First-principles data

Calculations on Ca2W2N5 [C2/m] with DFT-r2SCAN yield an unscreened plasma energy of the conduction electrons of 1.62 eV, a minimum unscreened plasma energy over polarizations of 0.40 eV, a lowest plasmon frequency of 0.92 eV, an interband absorption onset energy of 1.19 eV, an energy width of the transparent range above the plasmon of 0.27 eV and a solar absorptance α_s (opaque) of 73 %.
Calculations on tetragonal YAsS [I4/mmm, #139] with DFT-r2SCAN yield a compression modulus of 92 GPa.
Calculations on tetragonal HfLa2N2Se2 [I4/mmm, #139] with DFT-r2SCAN yield a convex hull distance ΔE_hull of 29 meV per atom, a cohesive energy of 6.21 eV/atom, a ρ of 7.57 g/cm3 and a formation enthalpy with spin-orbit coupling of -2.084 eV/atom.
Calculations on monoclinic Ti5N2 [C2/c, #15] with DFT-r2SCAN yield a compression modulus of 183 GPa.